First-principles data

Q: What does revPBE give for sphalerite ZnSe(110) (7.9 Å thick film)?
A: The ionisation energy is 5.5 eV.
Experimentally, it has an ionisation energy of 6.82 eV ((110) face, photothreshold).